Calculated properties

| crystal | system | method | remark | arithmetic mean of the O-Ti ICOHP over added O atoms bonded to 1 Ti [eV] | mean ICOBI per O–Ti bond, added O with 1 Ti neighbours |
|---|---|---|---|---|---|
| TiN(100), starting from the clean surface, with 2.8 N per nm² each exchanged for 2 O | in-plane supercell area: 0.71 nm2 | r2SCAN+rVV10 | a rebuilt layer, which a real surface needn't reach; from a provisional projection | -11.19 | 2.11 |